Computed values

hafnium zirconium oxide (HfZrO4) (space group Pc), manganese substituting for hafnium, polar orthorhombic phase, Hf and Zr in alternate (001) planes, charge -2, spin 5/2, about C1 symmetry, nucleus: O with 1 Hf at 2.08 Å, 2 Zr at 2.11 to 2.20 Å and 1 Mn at 2.34 Å, 2.34 Å from the atom with the most spin
functional: PBEsol on HSE06 geometries
isotropic ¹⁷O hyperfine coupling a: -6.50 MHz
axial ¹⁷O hyperfine coupling b (A∥ = a + 2b): -1.27 MHz
quadrupole coupling eQVzz/h of ¹⁷O: 1.00 MHz
net spin on the atom (in its Voronoi cell): 0.043 electrons

beta-Ga2O3 (space group C2/m), complex of tin substituting for gallium and carbon substituting for oxygen, charge 0, spin 1/2, on the Ga site with 6 O at a mean 2.00 Å and the O site with 3 Ga at a mean 1.87 Å, about Cs symmetry, nucleus: O with 3 Ga at 1.84 to 1.96 Å, 2.75 Å from the atom with the most spin
functional: HSE06 hybrid DFT
remark: this charge is never the stable one
isotropic ¹⁷O hyperfine coupling a: -31.3 MHz
axial ¹⁷O hyperfine coupling b (A∥ = a + 2b): -7.49 MHz
quadrupole coupling eQVzz/h of ¹⁷O: 6.38 MHz
field-gradient asymmetry η: 0.03
net spin on the atom (in its Voronoi cell): 0.051 electrons
net s spin on the atom (in its PAW sphere): 0.004 electrons

α-Al2O3, complex of silicon substituting for aluminum and nitrogen substituting for oxygen, charge -1, spin 1/2, about C1 symmetry, nucleus: O with 3 Al at 1.78 to 1.90 Å, 2.36 Å from the atom with the most spin
functional: r2SCAN on HSE06 geometries
remark: this charge is never the stable one; in a test radical the isotropic part was over 25% off the all-electron value
isotropic ¹⁷O hyperfine coupling a: -77.7 MHz
axial ¹⁷O hyperfine coupling b (A∥ = a + 2b): -9.48 MHz

monoclinic ZrO2 (space group P21/c), Ge on Zr's site next to La on Zr's site, charge 0, spin 1/2, about C1 symmetry, nucleus: O with 3 Zr at 2.05 to 2.17 Å, 2.7 Å from the atom with the most spin
functional: HSE06 hybrid DFT
remark: a lower, rearranged state exists
isotropic ¹⁷O hyperfine coupling a: -3.10 MHz
axial ¹⁷O hyperfine coupling b (A∥ = a + 2b): -3.25 MHz
quadrupole coupling eQVzz/h of ¹⁷O: -0.63 MHz
field-gradient asymmetry η: 0.89
net spin on the atom (in its Voronoi cell): 0.017 electrons
net s spin on the atom (in its PAW sphere): 0.001 electrons